When GaRu₄Ta₂Zr (C2/m) is calculated with PET-MAD-S 1.6 (machine-learned potential) (remark: doubtful), the energy relative to the composition-weighted average of Zr₃Ru₄Ga and Ta₃Ru₄Ga in their R3̄m forms is -24.24 meV atom⁻¹.